Calculated properties

[DD-RSH-CAM] ThNF [R-3m], V_N defect: (3+/2+) CTL above the VBM = 1.34 eV, (3+/2+) CTL below the CBM = 2.59 eV